Simulation summary

1. product complex (PC) for the ligand exchange MoO₂Br₂(g) + Zn(C₂H₅)₂(g) → MoO₂(C₂H₅)Br(g) + Zn(C₂H₅)Br(g), singlet: ωB97X-D3(BJ) Zn-Br distance (bond that the reaction forms) 2.37 Å, Zn-Br Mayer bond order (bond that the reaction forms) 0.66
2. gaseous ZnBrI⁺, doublet, cation of: bromoiodozinc: ωB97X-D3(BJ) Zn-Br distance 2.179 Å, Zn-I distance 2.544 Å, Br-Zn-I angle 180 degrees
3. the transition state of the gas-phase ligand exchange BBr3 + Zn(C2H5)2 → BBr2CH2CH3 + Zn(C2H5)Br, singlet path: ωB97X-D3(BJ) Zn-Br distance (forming bond) 2.87 Å, Zn-Br Mayer bond order (forming bond) 0.14